| Formula | Symmetry | System | Theory | Result |
|---|---|---|---|---|
| trigonal hafnium tantalum nitride (Hf$_2$Ta$_3$N$_4$) | P-3m1, No. 164 | - | rVV10 | density of states within about 0.2 eV of the Fermi energy 0.304 states/eV per atom |
| In5N3As2 | I4/mmm | at 3 GPa | r2SCAN | volumetric strain -3.322 % |
| orthorhombic In$_3$Al$_2$P$_3$Sb$_2$ | Imm2, No. 44 | +1% strain applied along the [100] axis | r2SCAN | average volume per atom 27.0 Å^3/atom |
| tetragonal BaRu$_2$SiP | I4mm, No. 107 | -3% strain applied along the [001] axis | HSE06 | average volume per atom 19.4 Å^3/atom |
| rhombohedral manganese platinum telluride (MnPtTe) | R3m, No. 160 | - | PBEsol | theoretical density 10.33 g cm⁻³; average nearest-neighbor distance 2.691 angstrom; cell length a 4.409 angstrom; lattice constant c 10.81 angstrom; ⟨d⟩ from the Pt site to its 8 NNs 2.701 angstrom |
| rhombohedral Pb$_3$HgSe$_2$Te$_2$ | R-3m, No. 166 | - | GFN1-xTB (tight binding) | second-order elastic constant C$_{44}$ 78.81 GPa; Voigt-Reuss-Hill Poisson ratio ν$_{VRH}$ 0.302; longitudinal acoustic velocity (polycrystalline average) 3.840 km/s; speed of sound (shear waves, polycrystal) 2.047 km/s; Debye temperature from elastic constants 226.3 K |
| orthorhombic ZrSi$_5$Ge$_6$ | C222, No. 21 | - | HSE06 | calculated electronic band gap 0.89 eV |
| Fe4SiGe3 | Im-3m | - | MACE-MPA-0 (machine-learned potential) | average volume per atom 11.3 Å^3/atom |
| tetragonal NaGaGeSe$_4$ | I-4, No. 82 | - | MACE-MPA-0 (machine-learned potential) | lowest zone-center optical phonon frequency (negative if imaginary) 59.76 cm-1 |
| tetragonal SiS$_2$ | - | at p = 1.5 GPa | PBEsol | effective mass of electrons 0.45 m₀ |
| cubic Na$_3$TeF | Pm-3m, No. 221 | - | PBEsol+D3(BJ) | average volume per atom 19.0 Å^3/atom |
| Zr2V2Si3 | C2/m | - | PET-OMAD-S (machine-learned potential) | K$_0$ 149 GPa |
| Hf2TiSSe5 | P3m1 | +1.5% biaxial strain in the (0001) plane | HSE06+D3 | calculated electronic band gap 0.76 eV |
| tetragonal rubidium silver carbide (RbAgC$_2$) | P4$_2$/mmc, No. 131 | same cell size and shape as CsAgC$_2$ | r2SCAN | effective mass of electrons 0.48 m₀ |
| rhombohedral intermetallic Sr$_2$PdAl | R3m, No. 160 | - | N12 | density of states within about 0.2 eV of the Fermi energy 0.810 states/eV per atom; Fermi velocity averaged over the Fermi surface 4.158 10⁵ m/s |
| tetragonal barium strontium cobalt phosphide (BaSrCo$_4$P$_8$) | P4/mmm, No. 123 | (001)-plane biaxial strain: +3% | PBEsol | 589 nm reflectivity 42.34 %; n(589 nm) 3.054; extinction coefficient κ (λ = 589 nm) 2.179; n(193 nm) 2.015; extinction coefficient κ (λ = 193 nm) 1.993 |
| tetragonal Si$_5$C$_3$ | P-4m2, No. 115 | at p = 3 GPa | HSE06 | calculated electronic band gap 0.00 eV |
| orthorhombic intermetallic MoIrCo$_5$Al | Amm2, No. 38 | -1.5% (100) biaxial strain, out-of-plane dimension fixed | r2SCAN | average nearest-neighbor distance 2.443 angstrom; minimum first-shell distance around Mo 2.423 angstrom; longest center-to-vertex distance in the Mo coordination polyhedron 2.626 angstrom |
| cubic intermetallic Ca$_8$Co | Fm-3m, No. 225 | - | LDA | longitudinal acoustic velocity (polycrystalline average) 4.286 km/s; speed of sound (shear waves, polycrystal) 2.371 km/s; Debye temperature from elastic constants 243.6 K |
| FeGaO4 | I41md | -1.6% biaxial strain in the (001) plane | HSE06 | magnetic moment 0.00 Bohr magnetons per atom |
| orthorhombic intermetallic Co$_3$Pd | Imm2, No. 44 | - | LDA | magnetic moment 1.34 Bohr magnetons per atom |
| hexagonal intermetallic Mo$_3$Ru$_2$Ni | P-6m2, No. 187 | - | PBEsol | density of states within about 0.2 eV of the Fermi energy 0.861 states/eV per atom; polycrystalline shear modulus in the Voigt-Reuss-Hill approximation 113.6 GPa; isotropic Young's modulus in the Voigt–Reuss–Hill (VRH) scheme 300.7 GPa; second-order elastic constant C$_{11}$ 429.6 GPa; second-order elastic constant C$_{12}$ 242.1 GPa; second-order elastic constant C$_{13}$ 175.8 GPa |
| monoclinic C$_{10}$H$_4$Br$_2$N$_4$S$_4$ | P2$_1$/c, No. 14 | - | TM | directional harmonic mean hole mass ⟨1/m$_h$*⟩⁻¹ 1.206 m₀ |
| cubic intermetallic Zn$_7$Sn | Fm-3m, No. 225 | - | WC | density of states within about 0.2 eV of the Fermi energy 0.303 states/eV per atom |